Calculated properties

Task: estimate the rev-vdW-DF2//r2SCAN+rVV10 result for the etch step HBr(g) → Br (on 1 Zr) + H (on 1 O) (HBr splitting its H-Br bond, starting over Zr and O) on fluorinated monoclinic ZrO2(-111), with 18.0 F per nm² (lateral cell size: 1.33 nm²) (remark: not checked against measurements; a lower path may exist; a surface atom is also pulled from its site; the surface is metastable, as it has a lower form).
Answer: activation barrier (from the adsorbed state) 1.45 eV, transition-state energy (relative to the separated reactants) 1.17 eV, reverse barrier 0.35 eV and overall barrier (largest rise from any state to a later one) 1.45 eV

Q: What does rev-vdW-DF2 give for a single As-for-Ni substitution 4.3 Å under the terminating Al plane of NiAl(100)?
A: The height of As above the clean surface's top atoms is -4.06 Å, the displacement of As from the lattice site is 0.24 Å, the distance from As to the nearest Ni is 2.50 Å, the distance from As to the nearest Al is 2.64 Å, the Bader charge of As is -1.40 e and the largest displacement of a host atom is 0.39 Å.

Q: What does scalar-relativistic r2SCAN give for a free arsenic atom (lowest unrestricted SCF solution found)?
A: The net number of unpaired spins is 3 and the highest occupied orbital energy is -6.31 eV.

Task: estimate the DFT-PBEsol result for gallium mononitride (P6₃mc) (wurtzite phase, tensile loading along [21̄1̄0] at a fixed pressure of −2 GPa, remaining stresses relaxed, stress and strain measured from the hydrostatically loaded crystal).
Answer: true tensile stress (at 27.5% tensile strain) 35.8 GPa and true tensile stress (at 28.7% tensile strain) 35.6 GPa

Q: What does rev-vdW-DF2 give for the band of the Si-F stretch of F bonded to Si (8 modes per cell) on Si(100)-(2×1), with one F on each dimer atom (1.2 nm² cell)?
A: The harmonic wavenumber (intensity-weighted mean) is 851 cm-1.

Q: What does RPBE give for Pd substituting for Ti in C54 titanium disilicide (remark: not checked against measurements)?
A: The lowest principal value of the elastic dipole (positive if it expands the crystal) is -2.4 eV, the middle principal value of the elastic dipole (positive if it expands the crystal) is -0.1 eV and the highest principal value of the elastic dipole (positive if it expands the crystal) is 1.8 eV.

Q: What does ωB97M-V//ωB97X-D3(BJ) give for the gas-phase dissociation SbCl2(SMe)⁺ → SbCl(SMe) + Cl⁺ (remark: not checked against measurements)?
A: The dissociation energy at 0 K is 7.37 eV.

Task: estimate the DFT-r2SCAN result for an O vacancy near the interface of SiO2 on Si(001) (0.0 Å into the Si from interface 1, total charge 0, reaction: Si-Si + H2 → Si-H + H-Si) (remark: one path at one site in one model; the reactants have a lower arrangement; the products have a lower arrangement; only H's modes are counted; not checked against measurements).
Answer: zero-point correction to the forward barrier (with hydrogen) -0.073 eV, zero-point correction to the forward barrier (with deuterium) -0.052 eV, zero-point correction to the reverse barrier (with hydrogen) -0.142 eV, zero-point correction to the reverse barrier (with deuterium) -0.101 eV, zero-point correction to the reaction energy (with hydrogen) 0.069 eV and zero-point correction to the reaction energy (with deuterium) 0.049 eV